Calculated properties

Compound, Space group, Case, Theory, Remark, Result
Ag, Fm-3m, "free-standing 0.95 nm thick (111) film, 4 atomic layers", r2SCAN, -, "relaxed interlayer spacing d_1,2 (layers numbered from the top) 2.357 angstrom; relaxed interlayer spacing d_2,3 (layers numbered from the top) 2.337 angstrom; relaxed interlayer spacing d_3,4 (layers numbered from the top) 2.357 angstrom"
Al1 Co1, Pm-3m, "free-standing 1.2 nm thick (110) film, 6 atomic layers, with 8.9 Cl atoms/nm² adsorbed in an ordered layer on the top face", PBEsol, -, "relaxed interlayer spacing d_1,2 (layers numbered from the top) 1.991 angstrom; relaxed interlayer spacing d_2,3 (layers numbered from the top) 1.994 angstrom; relaxed interlayer spacing d_3,4 (layers numbered from the top) 1.998 angstrom"
Ru, P63/mmc, "free-standing 0.85 nm thick (0001) film, 4 atomic layers", r2SCAN, -, "relaxed interlayer spacing d_1,2 (layers numbered from the top) 2.051 angstrom; relaxed interlayer spacing d_2,3 (layers numbered from the top) 2.150 angstrom; relaxed interlayer spacing d_3,4 (layers numbered from the top) 2.051 angstrom"
Co, P63/mmc, "free-standing 1.19 nm thick (0001) film, 6 atomic layers", PBEsol, -, "relaxed interlayer spacing d_1,2 (layers numbered from the top) 1.925 angstrom; relaxed interlayer spacing d_2,3 (layers numbered from the top) 2.021 angstrom; relaxed interlayer spacing d_3,4 (layers numbered from the top) 1.957 angstrom"
P1 Ta1, I41md, "free-standing 1.71 nm thick (001) film, 12 atomic layers, unlike faces with the top one Ta-terminated", r2SCAN, "magnetic here, unlike the bulk, perhaps spuriously", "relaxed interlayer spacing d_1,2 (layers numbered from the top) 0.765 angstrom; relaxed interlayer spacing d_2,3 (layers numbered from the top) 1.933 angstrom; relaxed interlayer spacing d_3,4 (layers numbered from the top) 0.957 angstrom"
Mo1 Si2, I4/mmm, "free-standing 0.59 nm thick (101) film, 6 atomic layers, both faces Si-terminated and cut 0.99 Å above the next Mo layer, with 7.4 O atoms/nm² adsorbed in an ordered layer on the top face", r2SCAN, -, "relaxed interlayer spacing d_1,2 (layers numbered from the top) 0.999 angstrom; relaxed interlayer spacing d_2,3 (layers numbered from the top) 0.947 angstrom; relaxed interlayer spacing d_3,4 (layers numbered from the top) 0.999 angstrom"
NiSi, Pnma, "free-standing 1.17 nm thick (010) film, 7 atomic layers", r2SCAN, -, "relaxed interlayer spacing d_1,2 (layers numbered from the top) 1.566 angstrom; relaxed interlayer spacing d_2,3 (layers numbered from the top) 1.670 angstrom; relaxed interlayer spacing d_3,4 (layers numbered from the top) 1.651 angstrom"
Au, Fm-3m, "free-standing 2.38 nm thick (111) film, 10 atomic layers", r2SCAN, -, "relaxed interlayer spacing d_1,2 (layers numbered from the top) 2.419 angstrom; relaxed interlayer spacing d_2,3 (layers numbered from the top) 2.366 angstrom; relaxed interlayer spacing d_3,4 (layers numbered from the top) 2.370 angstrom"
Si1 Ti1, Pnma, "free-standing 1.3 nm thick (100) film, 16 atomic layers, both faces Ti-terminated and cut 0.86 Å above the next Si layer", r2SCAN, -, "relaxed interlayer spacing d_1,2 (layers numbered from the top) 0.322 angstrom; relaxed interlayer spacing d_2,3 (layers numbered from the top) 0.774 angstrom; relaxed interlayer spacing d_3,4 (layers numbered from the top) 0.841 angstrom"
Mo, Im-3m, "free-standing 1.1 nm thick (100) film, 7 atomic layers, with 10.1 N atoms/nm² adsorbed in an ordered layer on the top face", r2SCAN, "magnetic here, unlike the bulk, perhaps spuriously", "relaxed interlayer spacing d_1,2 (layers numbered from the top) 1.788 angstrom; relaxed interlayer spacing d_2,3 (layers numbered from the top) 1.528 angstrom; relaxed interlayer spacing d_3,4 (layers numbered from the top) 1.603 angstrom"
Co1 Si2, Fm-3m, "free-standing 1.77 nm thick (100) film, 13 atomic layers, both faces Si-terminated", r2SCAN, -, "relaxed interlayer spacing d_1,2 (layers numbered from the top) 1.300 angstrom; relaxed interlayer spacing d_2,3 (layers numbered from the top) 1.330 angstrom; relaxed interlayer spacing d_3,4 (layers numbered from the top) 1.314 angstrom"
Al1 Ru1, Pm-3m, "free-standing 0.78 nm thick (111) film, 9 atomic layers, both faces Al-terminated, with 6.5 N atoms/nm² adsorbed in an ordered layer on the top face", r2SCAN, the adsorbed layer is unstable against desorbing as molecules, "relaxed interlayer spacing d_1,2 (layers numbered from the top) 0.926 angstrom; relaxed interlayer spacing d_2,3 (layers numbered from the top) 0.757 angstrom; relaxed interlayer spacing d_3,4 (layers numbered from the top) 0.824 angstrom"
Rh, Fm-3m, "free-standing 1.76 nm thick (111) film, 8 atomic layers, with 8 H atoms/nm² adsorbed in an ordered layer on the top face", r2SCAN, "magnetic here, unlike the bulk, perhaps spuriously", "relaxed interlayer spacing d_1,2 (layers numbered from the top) 2.185 angstrom; relaxed interlayer spacing d_2,3 (layers numbered from the top) 2.183 angstrom; relaxed interlayer spacing d_3,4 (layers numbered from the top) 2.200 angstrom"
Al1 Ir1, Pm-3m, "free-standing 0.64 nm thick (110) film, 3 atomic layers, with 7.9 N atoms/nm² adsorbed in an ordered layer on the top face", r2SCAN, the adsorbed layer is unstable against desorbing as molecules, "relaxed interlayer spacing d_1,2 (layers numbered from the top) 2.245 angstrom; relaxed interlayer spacing d_2,3 (layers numbered from the top) 2.089 angstrom"
Nb, Im-3m, "free-standing 0.66 nm thick (100) film, 4 atomic layers", r2SCAN, "magnetic here, unlike the bulk, perhaps spuriously", "relaxed interlayer spacing d_1,2 (layers numbered from the top) 1.494 angstrom; relaxed interlayer spacing d_2,3 (layers numbered from the top) 1.668 angstrom; relaxed interlayer spacing d_3,4 (layers numbered from the top) 1.494 angstrom"
WC, P-6m2, "free-standing 0.73 nm thick (11-20) film, 5 atomic layers", r2SCAN, "magnetic here, unlike the bulk, perhaps spuriously", "relaxed interlayer spacing d_1,2 (layers numbered from the top) 1.312 angstrom; relaxed interlayer spacing d_2,3 (layers numbered from the top) 1.468 angstrom; relaxed interlayer spacing d_3,4 (layers numbered from the top) 1.468 angstrom"
Ir, Fm-3m, "free-standing 1.16 nm thick (100) film, 6 atomic layers, with 6.7 Cl atoms/nm² adsorbed in an ordered layer on the top face", r2SCAN, -, "relaxed interlayer spacing d_1,2 (layers numbered from the top) 1.859 angstrom; relaxed interlayer spacing d_2,3 (layers numbered from the top) 1.928 angstrom; relaxed interlayer spacing d_3,4 (layers numbered from the top) 1.940 angstrom"
Al1 Rh1, Pm-3m, "free-standing 4 nm thick (110) film, 19 atomic layers", r2SCAN, -, "relaxed interlayer spacing d_1,2 (layers numbered from the top) 2.109 angstrom; relaxed interlayer spacing d_2,3 (layers numbered from the top) 2.100 angstrom; relaxed interlayer spacing d_3,4 (layers numbered from the top) 2.103 angstrom"
Pt1 Si1, Pnma, "free-standing 1.19 nm thick (001) film, 16 atomic layers, both faces Si-terminated and cut 0.66 Å above the next Pt layer", r2SCAN, -, "relaxed interlayer spacing d_1,2 (layers numbered from the top) 0.860 angstrom; relaxed interlayer spacing d_2,3 (layers numbered from the top) 0.414 angstrom; relaxed interlayer spacing d_3,4 (layers numbered from the top) 0.601 angstrom"
Al2 Cu1, I4/mcm, "free-standing 0.99 nm thick (110) film, 9 atomic layers, both faces Al-terminated and cut 1.35 Å above the next Al layer, with 4.9 O atoms/nm² adsorbed in an ordered layer on the top face", r2SCAN, -, "relaxed interlayer spacing d_1,2 (layers numbered from the top) 1.529 angstrom; relaxed interlayer spacing d_2,3 (layers numbered from the top) 0.571 angstrom; relaxed interlayer spacing d_3,4 (layers numbered from the top) 0.870 angstrom"
Si2 Ti1, Fddd, "free-standing 0.5 nm thick (111) film, with a the shortest axis and c the longest, 8 atomic layers, both faces Si-terminated and cut 0.28 Å above the next Si layer", r2SCAN, partly reconstructed from the ideal cut, "relaxed interlayer spacing d_1,2 (layers numbered from the top) 0.104 angstrom; relaxed interlayer spacing d_2,3 (layers numbered from the top) 1.434 angstrom; relaxed d_3,4 (top layer = 1, negative for inverted layer order) -0.336 angstrom"
W, Im-3m, "free-standing 2.24 nm thick (110) film, 10 atomic layers", r2SCAN, -, "relaxed interlayer spacing d_1,2 (layers numbered from the top) 2.163 angstrom; relaxed interlayer spacing d_2,3 (layers numbered from the top) 2.253 angstrom; relaxed interlayer spacing d_3,4 (layers numbered from the top) 2.243 angstrom"
Cu, Fm-3m, "free-standing 1.45 nm thick (111) film, 7 atomic layers", r2SCAN, -, "relaxed interlayer spacing d_1,2 (layers numbered from the top) 2.048 angstrom; relaxed interlayer spacing d_2,3 (layers numbered from the top) 2.063 angstrom; relaxed interlayer spacing d_3,4 (layers numbered from the top) 2.068 angstrom"
Pt, Fm-3m, "free-standing 4.98 nm thick (111) film, 22 atomic layers", PBEsol, -, "relaxed interlayer spacing d_1,2 (layers numbered from the top) 2.279 angstrom; relaxed interlayer spacing d_2,3 (layers numbered from the top) 2.252 angstrom; relaxed interlayer spacing d_3,4 (layers numbered from the top) 2.254 angstrom"
Os, P63/mmc, "free-standing 1.51 nm thick (0001) film, 7 atomic layers", r2SCAN, -, "relaxed interlayer spacing d_1,2 (layers numbered from the top) 2.082 angstrom; relaxed interlayer spacing d_2,3 (layers numbered from the top) 2.156 angstrom; relaxed interlayer spacing d_3,4 (layers numbered from the top) 2.173 angstrom"
Mo1 P1, P-6m2, "free-standing 0.48 nm thick (0001) film, 3 atomic layers, both faces P-terminated", r2SCAN, -, "relaxed interlayer spacing d_1,2 (layers numbered from the top) 1.590 angstrom; relaxed interlayer spacing d_2,3 (layers numbered from the top) 1.590 angstrom"
Al3 Sc1, Pm-3m, "free-standing 1.42 nm thick (111) film, 6 atomic layers", r2SCAN, -, "relaxed interlayer spacing d_1,2 (layers numbered from the top) 2.421 angstrom; relaxed interlayer spacing d_2,3 (layers numbered from the top) 2.385 angstrom; relaxed interlayer spacing d_3,4 (layers numbered from the top) 2.369 angstrom"
As1 Nb1, I41md, "free-standing 0.69 nm thick (100) film, 4 atomic layers", r2SCAN, -, "relaxed interlayer spacing d_1,2 (layers numbered from the top) 1.629 angstrom; relaxed interlayer spacing d_2,3 (layers numbered from the top) 1.824 angstrom; relaxed interlayer spacing d_3,4 (layers numbered from the top) 1.629 angstrom"
As1 Ta1, I41md, "free-standing 1.8 nm thick (112) film, 16 atomic layers, unlike faces with the top one Ta-terminated", r2SCAN, "magnetic here, unlike the bulk, perhaps spuriously", "relaxed d_1,2 (top layer = 1, negative for inverted layer order) -0.163 angstrom; relaxed interlayer spacing d_2,3 (layers numbered from the top) 2.067 angstrom; relaxed interlayer spacing d_3,4 (layers numbered from the top) 0.554 angstrom"
Al1 Pt1, P213, "free-standing 0.24 nm thick (100) film, 2 atomic layers, both faces Al/Pt-terminated and cut 0.92 Å above the next Al/Pt layer", r2SCAN, -, "relaxed d_1,2 (top layer = 1, negative for inverted layer order) -0.001 angstrom"
N1 Ti1, Fm-3m, "free-standing 0.64 nm thick (100) film, 3 atomic layers, with 5.6 H atoms/nm² adsorbed in an ordered layer on the top face", r2SCAN, the adsorbed layer is unstable against desorbing as molecules, "relaxed interlayer spacing d_1,2 (layers numbered from the top) 2.125 angstrom; relaxed interlayer spacing d_2,3 (layers numbered from the top) 2.096 angstrom"
Al, Fm-3m, "free-standing 3.91 nm thick (111) film, 17 atomic layers", r2SCAN, -, "relaxed interlayer spacing d_1,2 (layers numbered from the top) 2.320 angstrom; relaxed interlayer spacing d_2,3 (layers numbered from the top) 2.295 angstrom; relaxed interlayer spacing d_3,4 (layers numbered from the top) 2.309 angstrom"